Calculated properties

We ran HSE on a-In-Ga-Zn-O (In:Ga:Zn = 4:1:1) containing an O_i defect (at a site where it rests at charge 0 as a peroxide ion, with O bonded to In at 2.22 Å, In at 2.30 Å, In at 2.30 Å, and O bonded to In at 2.16 Å, In at 2.17 Å, Fermi level at the conduction band minimum, against ½O2) (remark: a learned potential made the glass; not checked against measurements, and a related check on crystals missed; one site in one model; includes a lasting rearrangement of the glass) and found that its formation energy at charge 0 is 0.60 eV and its formation energy at charge -2 is -0.53 eV.

We ran HISS on Cl_O in a-InGaZnO₄ (cooling rate 270 K/ps) (substituting for O that had Zn neighbors at 1.89, 1.95 and 2.10 Å and one In at 2.17 Å, Fermi energy at the conduction band edge, with respect to ½Cl₂ and ½O₂) (remark: a learned potential made the glass; not checked against measurements; one site in one model; includes a lasting rearrangement of the glass) and found that its formation energy at charge +1 is 0.97 eV and its formation energy at charge -1 is 0.99 eV.

We ran RPBE//rev-vdW-DF2 on Ru–(cyclic C(CH₂CH₃)CCHCHCH) fragment on the Ru(101̄5) surface (remark: the same calculation in rev-vdW-DF2 missed its lab check) and found that its formation energy w.r.t. Ru(s) + CH₄(g) + H₂(g) is 7.69 eV.

When H_i near the a-Al₂O₃/a-In₃GaZn₂O₈ interface (2.3 Å deep in amorphous Al₂O₃ measured from interface 1, site bonded to 1 O for charge +1 and to 1 Ga + 1 In for charge -1, Fermi level at the VBM of amorphous In₃GaZn₂O₈, H₂ molecules as reservoir) is calculated with HSE (remark: one site in one model; its depth differs with its charge; not checked against measurements), the formation energy of the defect with charge q = -1 is 3.63 eV.

When CN adsorbed on Al-terminated Al3Ti(110) is calculated with rev-vdW-DF2 (remark: this method missed its lab check), the ΔE_form with CH₄, NH₃ and H₂ gases as the energy reference is 1.99 eV.

We ran rev-vdW-DF2 on Co(0001) slab with adsorbed atomic B (remark: this method missed its lab check) and found that its reaction energy of formation from gaseous BH₃ and gaseous H₂ is -0.46 eV.

We ran r2SCAN+rVV10//rev-vdW-DF2 on cyclo[C(CHC)CHCHCHCHCH] adsorbed on Mo(111) (remark: the same calculation in rev-vdW-DF2 missed its lab check) and found that its reaction energy of formation from gaseous CH₄ and gaseous H₂ is 7.22 eV.

We ran r²SCAN on interstitial O in amorphous Ga-Zn oxide (Ga:Zn = 1:2) (at a site where it rests at charge 0 as a peroxide ion, with O bonded to Zn at 1.97 Å, Ga at 2.21 Å, Zn at 2.24 Å, and O bonded to Zn at 1.93 Å, Zn at 2.00 Å, Fermi level at the conduction band minimum, against ½O2) (remark: a learned potential made the glass; not checked against measurements, and a related check on crystals missed; a single hole may be bound too weakly; one site in one model) and found that its formation energy at charge -1 is -0.04 eV.

When Rh(C₂H₄)(CO)₂ adsorbed on the Rh (111) facet is calculated with rev-vdW-DF2 (remark: this method missed its lab check), the ΔEf [Rh(s), CH₄(g), H₂O(g), H₂(g) reference] is 3.44 eV.

When SiH2OCH3 adsorbed on Si-terminated ZrSi2(021) (axes c < a < b) is calculated with RPBE//rev-vdW-DF2 (remark: the same calculation in rev-vdW-DF2 missed its lab check), the reaction energy of formation from gaseous CH₄, H₂O, SiH₄ and H₂ is 0.18 eV.

We ran rev-vdW-DF2 on CCHCHC(ads) on IrAl(110) with Al/Ir termination (remark: this method missed its lab check) and found that its reaction energy of formation from gaseous CH₄ and gaseous H₂ is 5.12 eV.

When COOH(ads) on RhAl(110) with Al/Rh termination is calculated with optB88-vdW//rev-vdW-DF2 (remark: the same calculation in rev-vdW-DF2 missed its lab check), the ΔE_form with H₂O, CH₄ and H₂ gases as the energy reference is 0.99 eV.

When N on O's site in amorphous In-Ga-Zn oxide (In:Ga:Zn = 3:1:1) (at an O site originally bonded to Zn at 1.92 Å, In at 2.06 Å, In at 2.08 Å, Fermi level at the conduction band minimum, against ½N2 and ½O2) is calculated with HSE (remark: a learned potential made the glass; not checked against measurements, and a related check on crystals missed; a single hole may be bound too weakly; one site in one model), the formation energy at charge 0 is 4.55 eV.

We ran HISS on an O vacancy near the interface of amorphous SiO2 on amorphous InGaZnO4 (2.2 Å into the amorphous InGaZnO4 from interface 1, at a site bonded to 1 Ga + 1 In + 1 Zn, Fermi level at the VBM of amorphous InGaZnO4, against O2 molecules) (remark: one site in one model; a lower structure may be missing; not checked against measurements) and found that its formation energy of the defect with charge q = +2 is -2.42 eV.

When an N vacancy near the interface of Si₃N₄ on the polar faces of GaN (1.4 Å into the GaN from interface 1, the Ga face, (0001), of GaN against Si3N4, at a site bonded to 4 Ga, Fermi level at the VBM of GaN, against N2 molecules) is calculated with HISS (remark: one site in one model; not checked against measurements), the formation energy of the defect with charge q = +3 is -0.88 eV, the formation energy of the defect with charge q = +2 is 0.06 eV, the formation energy of the defect with charge q = +1 is 0.85 eV, the formation energy of the defect with charge q = 0 is 4.39 eV and the formation energy of the defect with charge q = -1 is 8.11 eV.

When adsorbed CH₃C(C)(CH₂)NH₂ on β-phase Mo₂N(001) with a mixed Mo–N termination is calculated with r2SCAN+rVV10//rev-vdW-DF2 (remark: the same calculation in rev-vdW-DF2 missed its lab check), the ΔE_form with CH₄, NH₃ and H₂ gases as the energy reference is 2.51 eV.

When F on O's site in amorphous In-Ga-Zn oxide (In:Ga:Zn = 1:1:2) (at an O site originally bonded to Ga at 1.80 Å, Ga at 1.88 Å, Zn at 1.96 Å, Fermi level at the conduction band minimum, against ½F2 and ½O2) is calculated with DD-PBE0 (remark: a learned potential made the glass; not checked against measurements; one site in one model), the formation energy at charge +1 is 0.36 eV and the formation energy at charge -1 is 0.46 eV.

When Cl on O's site in amorphous In-Ga-Zn oxide (In:Ga:Zn = 1:3:2) (at an O site originally bonded to Ga at 1.82 Å, Ga at 1.88 Å, Zn at 1.94 Å, Fermi level at the conduction band minimum, against ½Cl2 and ½O2) is calculated with DD-PBE0 (remark: a learned potential made the glass; not checked against measurements; one site in one model), the formation energy at charge +1 is 2.78 eV.

We ran optB88-vdW//rev-vdW-DF2 on a CH₃CCH₃ surface species on C54-TiSi₂(131) with Si and Ti in the outermost layer (axis lengths a < b < c) (remark: the same calculation in rev-vdW-DF2 missed its lab check) and found that its reaction energy of formation from gaseous CH₄ and gaseous H₂ is 1.64 eV.

When Ti(HBr)NBr(ads) on TiN(100) with N/Ti termination is calculated with optB88-vdW//rev-vdW-DF2 (remark: the same calculation in rev-vdW-DF2 missed its lab check), the ΔEf [Ti(s), HBr(g), NH₃(g), H₂(g) reference] is -2.75 eV.

When Mo(cyclo[CCHCHCHCH])Cp adsorbed on Si-terminated tetragonal MoSi2(112) is calculated with RPBE//rev-vdW-DF2 (remark: the same calculation in rev-vdW-DF2 missed its lab check; some starts fell apart, so it may be short-lived), the formation energy w.r.t. Mo(s) + CH₄(g) + H₂(g) is 12.56 eV.

When adsorbed CHCCHCHCC on the Si-terminated (011) facet of IrSi (axes chosen so that b < a < c) is calculated with r2SCAN+rVV10//rev-vdW-DF2 (remark: the same calculation in rev-vdW-DF2 missed its lab check), the reaction energy of formation from gaseous CH₄ and gaseous H₂ is 9.20 eV.

When one N atom replacing one O atom in amorphous In-Ga-Zn oxide (In:Ga:Zn atomic ratio 1:2:1) (O site, original bond lengths 1.86 Å (Ga), 2.06 Å (In), 2.16 Å (In), Fermi energy at the CBM, relative to ½N₂ and ½O₂) is calculated with HISS (remark: a learned potential made the glass; not checked against measurements, and a related check on crystals missed; one site in one model; may include the glass's own relaxation), the formation energy at charge +1 is 6.50 eV and the formation energy at charge -1 is 3.79 eV.

We ran HSE on a N₂ molecule at an interstitial site in amorphous InGaZnO with an In:Ga:Zn ratio of 5:1:6 (vs. gas-phase N₂, Fermi level set to the CB edge, site by a void, relaxed structure for q = 0: N₂ molecule, r(N–Zn) = 2.43 Å at one end, no N–metal bond at the other) (remark: a learned potential made the glass; not checked against measurements; without dispersion; one site in one model) and found that its formation energy at charge 0 is 0.90 eV.